Simulation summary

ordered Si0.5Ge0.25Sn0.25 (R-3m), point defect B_Si (next to 3 Ge and 1 Sn), 1 in 16 | MACE-MPA-0 (machine-learned potential) | substitution energy E_sub: 1.5 eV